DFT results

Calculations on the reaction S(g) → S(surface) on initially bare ZrN(100), after adsorbing 7.2 S per nm² (0.84 nm² cell) with RPBE//r2SCAN+rVV10 (remark: not checked against measurements; a rebuilt layer, which a real surface needn't reach; the slab may be too thin) yield an avg. reaction energy, zero to current coverage of -4.27 eV.

With RPBE//r2SCAN+rVV10, we obtain for the reaction O(surface) + F2(g) → 2 F(surface) + 1/2 O2(g) on initially bare monoclinic WO3(001), after replacing 3.7 O per nm² by 2 F each (1.08 nm² cell) (remark: not checked against measurements; a rebuilt layer, which a real surface needn't reach) an avg. reaction energy, zero to current coverage of -3.20 eV.

Calculations on the reaction Br(g) → Br(surface) on 1.9 Br/nm² adsorbed on the initially bare 4H-SiC (11-20) surface (simulation cell with a 1.07 nm² cross-section parallel to the surface) with HSE06//r2SCAN+rVV10 (remark: r2SCAN+rVV10 missed its lab check on metals) yield an avg. reaction energy, zero to current coverage of -2.83 eV.

With r2SCAN+rVV10, we obtain for the reaction 1/2 F2(g) → F(surface) on clean Ir(100) surface after uptake of 13.6 F atoms/nm² (simulation cell with a 1.18 nm² cross-section parallel to the surface) (remark: this method missed its lab check) an avg. reaction energy, zero to current coverage of -2.72 eV and an average ΔE of reaction over the coverage range from 10.2 per nm² to the present coverage of -2.33 eV.